Computed values

We ran r2SCAN meta-GGA on the (112) surface of Sr2BiAlO6 (P21/c) and found that its surface energy is 1.30 J/m2.

As measured, SiO2 (phase not stated) has a mean surface energy of 0.287 J/m². When the (0001) surface of SiO2 (R-3m) is calculated with r2SCAN meta-GGA, the surface energy is 0.01 J/m2.

We ran r2SCAN meta-GGA on the (221) facet of W₃Ti (No. 225) and found that its surface energy is 3.29 J/m2.

When the (100) surface of Li16Zn8Al16Se39 (P1) is calculated with r²SCAN+rVV10, the surface energy is 0.74 J/m2.

When the (0001) surface of NaZr6Co3NiSiAs6 (P3m1) (no spin) is calculated with r2SCAN meta-GGA, the surface energy is 0.52 J/m2.

When the (110) facet of SnMgCaS₄ (No. 91) is calculated with r²SCAN+rVV10, the surface energy is 0.58 J/m2.

We ran r2SCAN meta-GGA on the (116) facet of SnAl₂BeN₄ (No. 121) (remark: may be polar) and found that its surface energy is 2.49 J/m2.

When the (120) facet of perovskite GaHoO₃ is calculated with r2SCAN meta-GGA, the surface energy is 1.60 J/m2.

When the (011̄) facet of HfMgGe₃O₉ (No. 2) is calculated with r2SCAN meta-GGA, the surface energy is 1.23 J/m2.

We ran r2SCAN meta-GGA on the (100) facet of Hg₂Zr (No. 123) and found that its surface energy is 0.77 J/m2.

When the (001) facet of Bi₃Ba₇ (No. 139) is calculated with r²SCAN+rVV10, the surface energy is 0.29 J/m2.

When the (001) facet of Sc₂Ca₂O₅ (No. 62) is calculated with r²SCAN+rVV10, the surface energy is 1.43 J/m2.

We ran r2SCAN meta-GGA on the (331) facet of Cd₂P₅ (No. 216) (remark: perhaps lowered by a distortion) and found that its surface energy is 0.64 J/m2.

When the (101̄0) facet of wurtzite boron arsenide is calculated with r²SCAN+rVV10, the surface energy is 1.46 J/m2.

We ran r²SCAN+rVV10 on the (102) facet of Cu₂NaSbS₄ (No. 82) (remark: may be polar) and found that its surface energy is 0.44 J/m2.

When the (100) facet of Os₂GeSi₂ (No. 60) is calculated with r2SCAN meta-GGA (remark: may be polar), the surface energy is 2.17 J/m2.

When the (210) facet of Ga₆CoBa (No. 123) (no spin) is calculated with DFT (PBEsol), the surface energy is 0.95 J/m2.

We ran r2SCAN meta-GGA on the (202̄1) facet of Mg₁₆TeSe₁₂S₃ (No. 194) and found that its surface energy is 0.62 J/m2.

We ran r²SCAN+rVV10 on the (001) facet of Al₂GaCo (No. 136) (no spin) and found that its surface energy is 1.78 J/m2.

When the (001) facet of IrSiTe (No. 14) is calculated with r²SCAN+rVV10, the surface energy is 1.40 J/m2.

We ran r2SCAN meta-GGA on the (110) facet of BeZn₃S₄ (No. 121) and found that its surface energy is 0.58 J/m2.

We ran r²SCAN+rVV10 on the (101̄7) facet of NdLiSe₂ (No. 166) and found that its surface energy is 0.53 J/m2.

We ran DFT (PBEsol) on the (111) facet of Ni₉As₈ (No. 225) (no spin) and found that its surface energy is 1.09 J/m2.

When the (111) surface of Cs3SbS4 (Pnma) is calculated with r²SCAN+rVV10, the surface energy is 0.27 J/m2.